{"compound": "r-BN", "space_group": "R3m", "system": "sheet, 1 layer", "method": "rev-vdW-DF2", "cleavage energy E_cl [J/m2]": 0.36}
{"compound": "α-tin monoxide", "system": "atomically thin sheet, 3 layers", "method": "PBE+D3(BJ)", "cleavage energy E_cl [J/m2]": 0.58}
{"compound": "BO2N", "space_group": "Pmm2", "system": "atomically thin sheet, 2 layers", "method": "PBE+D3(BJ)", "cleavage energy E_cl [J/m2]": 0.26}
{"compound": "2H-tungsten disulfide", "system": "atomically thin sheet, 2 layers", "method": "DFT (LDA)", "cleavage energy E_cl [J/m2]": 0.30}